DFT results

1. hydroxylated α-Al2O3(0001), with 15.3 bridging OH per nm², band of the bend of OH bonded to two Al (the 3rd highest in wavenumber of 3 such; one mode per cell) at the reacting site after the step O-H* + SiMe3(NMe2) → O-SiMe3* + HNMe2, 1.4 nm² cell: DFT (PBEsol) (remark: not checked against measurements; the product may have lower forms; less sure, as it couples to atoms that were held; rough, from few k-points) infrared intensity (per cell, summed over both in-plane directions) 62 km/mol
2. clean Si(001)-2×1, band of the Ge-H stretch of GeH bonded to Ge and two Si (one mode per cell) at the reacting site after the step SiH2Cl2(g) → SiHCl2* + H* (at the two atoms of one dimer (bare Ge and bare Ge)), 2.4 nm² cell: r²SCAN+rVV10 (remark: not checked against measurements; this method's intensities are noisy on Si and Ge, and weak ones by twofold or more; the product may have lower forms) infrared intensity (per cell, field normal to the surface) 16 km/mol
3. a-SiO2 terminated by OH at an areal density of 4.1 nm⁻², band of the bend of OH bonded to Si (3 modes per cell) at the reacting site after the step O-H* + HfCl4 → O-HfCl3* + HCl, A_cell = 1.5 nm²: DFT (PBEsol) (remark: not checked against measurements; one small patch, and a learned potential made the glass; the product may have lower forms; rough, from few k-points) infrared intensity (per cell, summed over both in-plane directions) 710 km/mol
4. germanium (100)-(2×1) surface with one OH group and one hydrogen atom per dimer and the groups lined up on one side of the row, band of the Ge-H stretch of GeH bonded to three Ge (one mode per cell) at the reacting site before the step O-H* + Hf(NMe2)4 → O-Hf(NMe2)3* + HNMe2, A_cell = 1.3 nm²: r²SCAN+rVV10 (remark: not checked against measurements; this method's intensities are noisy on Si and Ge, and weak ones by twofold or more) infrared intensity (per cell, field normal to the surface) 22 km/mol
5. hydroxylated bixbyite In2O3(111) slab carrying 3.4 bridge-bonded OH per nm², band of the antisymmetric Hf-Cl stretch of Cl bonded to Hf (mixed with the skeletal bend at In bonded to six O; the higher in wavenumber of 2 such; one mode per cell) at the reacting site after the step O-H* + HfCl4 → O-HfCl3* + HCl, A_cell = 1.8 nm²: DFT (PBEsol) (remark: not checked against measurements; the product may have lower forms; less sure, as it couples to atoms that were held) infrared intensity (per cell, field normal to the surface) 2.1 km/mol
6. hydroxylated monoclinic ZrO2(-111) slab carrying 2.3 terminal OH groups, 2.3 bridging OH groups and 2.3 H2O molecules per square nanometer, band of the wag of OH2 bonded to Zr (mixed with the rock of OH2 bonded to Zr; 3 modes per cell), A_cell = 1.3 nm²: r²SCAN+rVV10 (remark: not checked against measurements) infrared intensity (per cell, field normal to the surface) 210 km/mol
7. bare ruthenium (0001) substrate, band of the C-H stretch of CH3 bonded to Ru and Si (the 2nd highest in wavenumber of 3 such; one mode per cell) at the reacting site before the step Cl* + SiMe3* → SiMe3Cl (earlier: SiMe3Cl dissociates at its bond to Cl), A_cell = 1.0 nm²: rev-vdW-DF2 (remark: not checked against measurements) infrared intensity (per cell, field normal to the surface) 0.1 km/mol
8. saturated AlN(10-10) with one Al–NH2 bond per topmost Al and one N–H bond per topmost N, band of the Al-N stretch of NH2 bonded to Al (mixed with the motion of the slab's own bonds; one mode per cell) at the reacting site after the step N-H* + HfCl4 → N-HfCl3* + HCl, A_cell = 0.9 nm²: HSE06-D3(BJ) (remark: not checked against measurements; the product may have lower forms) infrared intensity (per cell, field normal to the surface) 23 km/mol
9. 4H-SiC(0001), with one H on each top Si atom, band of the antisymmetric Mo-O stretch of O bonded to Mo (one mode per cell) at the reacting site after the step Si-H* + MoO2Cl2 → Si-MoO2Cl* + HCl, 1.0 nm² cell: DFT (PBEsol) (remark: not checked against measurements; the product may have lower forms) infrared intensity (per cell, field normal to the surface) 0.0 km/mol
10. aminated monoclinic HfO2(001), with 3.8 bridging NH2 and 3.8 bridging OH per nm², band of the wag of NH2 bonded to two Hf (mixed with the twist of NH2 bonded to two Hf; 4 modes per cell), A_cell = 1.1 nm²: DFT (PBEsol) (remark: not checked against measurements; rough, from few k-points) infrared intensity (per cell, summed over both in-plane directions) 930 km/mol
11. amorphous Si3N4 surface terminated with 4.3 NH2 and 4.3 NH groups per nm², band of the rock of NH2 bonded to Si (the lower in wavenumber of 2 such; 4 modes per cell), A_cell = 1.2 nm²: rev-vdW-DF2 (remark: not checked against measurements; one small patch, and a learned potential made the glass) infrared intensity (per cell, field normal to the surface) 16 km/mol
12. hydroxylated h-La2O3(0001) (10.0 OH nm⁻²), band of the O-H stretch of weakly hydrogen-bonded OH bonded to three La (one mode per cell), A_cell = 1.2 nm²: DFT (PBEsol) (remark: not checked against measurements; one of several forms of this termination) infrared intensity (per cell, field normal to the surface) 4.6 km/mol
13. bare copper (111) substrate, band of the rock of CH2 bonded to C and S (mixed with the rock of CH3 bonded to C; one mode per cell) at the reacting site after the step EtSH → SEt* + H* (EtSH dissociates at a bond to H), A_cell = 0.9 nm²: DFT (PBEsol) (remark: not checked against measurements; the product may have lower forms) infrared intensity (per cell, field normal to the surface) 1.1 km/mol
14. clean Si0.5Ge0.5(001)-2×1, band of the symmetric As-H stretch of AsH2 bonded to Si (one mode per cell) at the reacting site after the step AsH3(g) → AsH2* + H* (at the two atoms of one dimer (bare Si and bare Si)), 2.5 nm² cell: DFT (PBEsol) (remark: not checked against measurements; the product may have lower forms) infrared intensity (per cell, field normal to the surface) 0.0 km/mol